Task: estimate the r²SCAN result for the (001) surface of cubic CZr (7.1 Å film) (remark: doubtful: it includes the strain energy of another functional's geometry).
Answer: surface energy 1.7 J/m2
In experiments on CZr (Fm-3m), the mean surface energy is 0.9 J/m².

Task: estimate the PBEsol result for the (100) surface of HfO2 [P42/nmc] (8.8 Å film) (remark: doubtful: it includes the strain energy of another functional's geometry).
Answer: surface energy 1.6 J/m2

Task: estimate the PET-OMAD-S (machine-learned potential) result for the (10$\bar{1}$0) surface of rhombohedral C$_{2}$TiW [R$\bar{3}$m, No. 166] (3.5 Å film).
Answer: surface energy 2.9 J/m2

Q: What does MACE-MPA-0 (machine-learned potential) give for the (001) surface of TiTa2Si6 [C222] (6.6 Å film)?
A: The surface energy is 2.0 J/m2.

Q: What does r²SCAN+rVV10 give for the (101) surface of tetragonal NbRu$_{5}$Ti$_{4}$ [P4/m, No. 83] (11.2 Å film) (remark: doubtful: it includes the strain energy of another functional's geometry)?
A: The surface energy is 3.3 J/m2.

Task: estimate the PET-MAD-S 1.6 (machine-learned potential) result for the (100) surface of orthorhombic K$_{2}$S$_{3}$ [Cmc2$_{1}$, No. 36] (3.7 Å film).
Answer: surface energy 0.3 J/m2

Task: estimate the PBE result for the (0001) surface of rhombohedral Ni$_{3}$S$_{2}$ (4.8 Å film).
Answer: surface energy 1.2 J/m2

Q: What does revPBE+D3(BJ) give for the (100) surface of orthorhombic AsIn$_{3}$PSb [Imm2, No. 44] (4.4 Å film) (remark: doubtful: it includes the strain energy of another functional's geometry)?
A: The surface energy is 0.7 J/m2.

Q: What does PBEsol+D3(BJ) give for the (11-20) surface of Au2AgSn [P-6m2] (8.3 Å film) (remark: doubtful: it includes the strain energy of another functional's geometry)?
A: The surface energy is 1.1 J/m2.

Q: What does MACE-MPA-0 (machine-learned potential) give for the (11$\bar{2}$0) surface of rhombohedral CNNbTa [R3m, No. 160] (7.8 Å film)?
A: The surface energy is 2.2 J/m2.

Q: What does MACE-MPA-0 (machine-learned potential) give for the (010) surface of AlBN2 [Cm] (6.7 Å film)?
A: The surface energy is 1.7 J/m2.

Task: estimate the vdW-DF-cx result for the (11$\bar{2}$0) surface of rhombohedral AlILiP [R3m, No. 160] (4.2 Å film) (remark: doubtful: it includes the strain energy of another functional's geometry).
Answer: surface energy -0.3 J/m2